Simulation summary

CdIn2Se4 (P-42m), Ag substituting for Cd, 1 in 4 by PET-OMat-S (machine-learned potential) -> substitution energy 1.52 eV
Ge$_{2}$CO$_{2}$ (I-4m2), F$_\text{O}$ center, 1 in every 10, with -0.5% equibiaxial strain parallel to (001) in the ordered crystal's frame by SevenNet-l3i5+D3(BJ) (machine-learned potential) -> substitution energy 0.31 eV
MgZnO$_{2}$ (P3m1), Fe$_\text{Zn}$ center, on 1 of 9 sublattice sites by RPBE (remark: doubtful: it includes the strain energy of another functional's geometry) -> substitution energy 1.30 eV
anti-CdI2-type Ta$_{2}$C, P$_\text{C}$ center, on 1 of 9 sublattice sites by DFT (LDA) (remark: doubtful: it includes the strain energy of another functional's geometry) -> substitution energy 1.75 eV
K$_{4}$CdAs$_{2}$ (R-3m), Ca$_\text{K}$ center (10-fold site), on 1 of 16 sublattice sites by DFT-PBEsol -> substitution energy -0.19 eV
MoSTe, Br substituting for Te in a sheet, 1 in 12 by PET-OMat-S+D3(BJ) (machine-learned potential) -> substitution energy -0.16 eV
In$_{2}$GaP$_{3}$ (P3m1), Ge$_\text{In}$ center (site 2 of 2), on 1 of 8 sublattice sites by LAK (remark: doubtful: it includes the strain energy of another functional's geometry) -> substitution energy 1.70 eV
Ge$_{2}$SSe$_{3}$ (C2), P$_\text{Se}$ center (site 1 of 2), in-plane biaxial strain of +2%, (100)-oriented ({001} in the tetragonal setting), 1 of 18 sites doped by PET-OMat-S (machine-learned potential) -> substitution energy 1.42 eV
Ga$_{2}$Te$_{5}$ (I4/m), Sn$_\text{Ga}$ center, on 1 of 8 sublattice sites by LAK (remark: doubtful: it includes the strain energy of another functional's geometry) -> substitution energy 1.30 eV
CeB6 (Pm-3m), La substituting for Ce, 1 in 4 by DFT-PBE -> substitution energy -0.30 eV
CdInAlO$_{4}$ (Imma), Tl$_\text{Cd}$ center, on 1 of 4 sublattice sites by SevenNet-0 (machine-learned potential) -> substitution energy 1.32 eV
CuGaTe$_{2}$ (R3m), Pb$_\text{Cu}$ center, on 1 of 7 sublattice sites by DFT-PBE (remark: doubtful: it includes the strain energy of another functional's geometry) -> substitution energy 0.77 eV
In$_{5}$GaN$_{4}$As$_{2}$ (P31m), Se$_\text{As}$ center, on 1 of 6 sublattice sites by PBEsol+D3 (remark: doubtful: it includes the strain energy of another functional's geometry) -> substitution energy -0.81 eV
GaAl$_{2}$P$_{3}$ (P1), Zn$_\text{Al}$ center (site 2 of 4), on 1 of 8 sublattice sites by MACE-MPA-0 (machine-learned potential) -> substitution energy 0.81 eV
ScAgP$_{2}$S$_{6}$ (P-31c), Hf$_\text{Sc}$ center, on 1 of 4 sublattice sites by MACE-MPA-0+D3(BJ) (machine-learned potential) -> substitution energy 0.71 eV
MgAg3 (I4/mmm), Li substituting for Mg, 1 in 8 by DFT (LDA) (remark: doubtful: it includes the strain energy of another functional's geometry) -> substitution energy 0.23 eV
Au$_{3}$Cu (Pm-3m), Pt$_\text{Cu}$ center, on 1 of 8 sublattice sites by DFT-PBEsol -> substitution energy 0.37 eV
W$_{3}$MoSe$_{4}$Te$_{4}$ (Pm), Cl$_\text{Te}$ center (site 3 of 4), on 1 of 8 sublattice sites by DFT (LDA) (remark: doubtful: it includes the strain energy of another functional's geometry) -> substitution energy -0.87 eV
TiAl (C2/m), vanadium on the titanium site, on 1 of 18 sublattice sites by r2SCAN+rVV10 (remark: doubtful: it includes the strain energy of another functional's geometry) -> substitution energy 0.61 eV
Mo$_{6}$IrAu (Pm-3), Pt$_\text{Au}$ center, on 1 of 4 sublattice sites by r2SCAN+D3(BJ)-ATM -> substitution energy -1.18 eV
rocksalt TiN, O$_\text{N}$ center, on 1 of 16 sublattice sites by SevenNet-l3i5 (machine-learned potential) -> substitution energy -1.35 eV
ZrSeTe (P-3m1), As substituting for Se, 1 in 8 by MACE-MPA-0 (machine-learned potential) (remark: doubtful: it includes the strain energy of another functional's geometry) -> substitution energy 1.68 eV
khatyrkite (Al$_{2}$Cu), Pd$_\text{Cu}$ center, on 1 of 8 sublattice sites by DFT (r2SCAN) -> substitution energy -1.11 eV
NaHF$_{2}$ (R-3m), Pt$_\text{Na}$ center, on 1 of 8 sublattice sites by DFT-PBEsol -> substitution energy 7.37 eV